{"compound": "H interstitial in amorphous In-Hf-O (In:Hf = 5:1)", "system": "averaged across samples, EF at the CBM, relative to half the H2 energy", "method": "HSE06 (relaxed in HSE06)", "remark": "a learned potential made the glass; the activation energy is too high, to judge by measurements on In-Ga-Zn oxides", "E_form,min + E_mig (long-range), charge +1 [eV]": 0.30}